First-principles data

* Zn$_2$AsI [R3m]: HSE06+D3(BJ) calculated smallest valence-to-conduction band gap at the same k-point 1.184 eV
* Ni$_3$PtGe$_4$ [Pm], +4.5% (001) biaxial strain: vdW-DF-cx (remark: doubtful: it includes the strain energy of another functional's geometry) strain energy E$_s$ 40.72 meV per atom
* CuPt-ordered Ga2PAs [R3m]: LDA (VWN) calculated smallest valence-to-conduction band gap at the same k-point 0.824 eV; vs lab value: GaP0.5As0.5 (alloy, F-43m): smallest direct gap = 2.04 eV (polycrystal, 1e+17 carriers per cm³, 300 K, electroreflectance)
* Pd5CaSe [P4/mmm]: MACE-MPA-0 (machine-learned potential) K$_0$ 95 GPa
* TiVGe2Si2 [C2]: PET-OMat-S (machine-learned potential) E$_{form}$ -0.37 eV atom⁻¹
* Pb$_3$VTi [Cmce]: DFT-PBE maximum spin magnetic moment on a single atom 1.090 μ_B
* HfSiC$_2$ [P6$_3$mc]: PET-OMat-S+D3(BJ) (machine-learned potential) (remark: without LO-TO splitting) highest-frequency Γ mode without LO–TO splitting 844 cm^-1
* LuScSi2O7 [C2]: DFT-r2SCAN directionally averaged hole effective mass (harmonic mean) 2.970 m0
* VMnAs$_2$Br$_2$ [Pm]: DFT-PBEsol volume per atom 20.1 Å³ per atom
* Co$_6$MoNb [P-6m2]: DFT (LDA) magnetic moment per atom 0.00 μ_B/atom
* Ti$_2$BiKO$_6$ [Amm2]: DFT-PBEsol volume per atom 12.2 Å³ per atom
* ZnSiN2 [R3m]: r2SCAN+D3(BJ) directionally averaged hole effective mass (harmonic mean) 0.666 m0
* ordered In$_{0.5}$Ga$_{1.5}$O$_3$ [R3], +2% (0001) biaxial strain: PET-OMAD-S+D3(BJ) (machine-learned potential) volume per atom 10.5 Å³ per atom
* ZnGePAs [P3m1]: rSCAN (remark: doubtful: it includes the strain energy of another functional's geometry) E$_{form}$ -0.19 eV atom⁻¹
* HfO$_2$ [P4$_2$/nmc], under biaxial strain of +4.5% in the (001) plane, other dimensions fixed: HSE06@PBE calculated smallest valence-to-conduction band gap at the same k-point 5.891 eV; vs lab value: unstrained HfO2 (phase not stated): smallest direct gap = 5.9 eV
* LiYCu4 [F-43m], -2.25% uniaxial strain along [110]: DFT-PBEsol density 6.649 g/cm³, ⟨d$_{NN}$⟩ 2.590 Å, shortest center-to-vertex distance in the Cu coordination polyhedron 2.413 Å, longest Cu–neighbour distance in the first coordination sphere 2.553 Å, mean lateral strain ε$_{lat}$ 0.819 %